Calculated properties

4H-carborundum, vacancy–F complex (VSi–FC), 4H polytype, charge -1, Cs symmetry, atom: the defect's F, with 3 Si as neighbours; RPBE at r2SCAN's lattice; largest wavenumber from the one-atom partial Hessian (rest of the lattice frozen) 285 cm-1
elemental silicon, Si–Bi complex (Si(i)–Bi(Si)), charge 0, Cs symmetry, atom: the defect's Si, with 4 Si and 1 Bi as neighbours; RPBE at r2SCAN's lattice (remark: further local modes may be missing); highest local vibrational mode (LVM) frequency with only this atom allowed to move (64-site supercell, single-k-point sampling) 361 cm-1
beta-trisilicon tetranitride, C incorporated on the N sublattice (CN), charge +1, C3 symmetry, atom: the defect's C, with 1 N and 3 Si as neighbours; PBEsol at r2SCAN's lattice; largest wavenumber from the one-atom partial Hessian (rest of the lattice frozen) 793 cm-1
monoclinic hafnium(IV) oxide, H–vacancy complex (H(i)–Vac(Hf)), charge -1, at a 3-fold site of O, C1 symmetry, atom: the defect's H, with 1 O as neighbours; r2SCAN meta-GGA (remark: the structure may be metastable in r2SCAN; the structure changed as it relaxed); largest wavenumber from the one-atom partial Hessian (rest of the lattice frozen) 3520 cm-1; Einstein wavenumber along the intermediate principal axis (all other atoms fixed) 846 cm-1; Einstein wavenumber along the softest principal axis (all other atoms fixed) 656 cm-1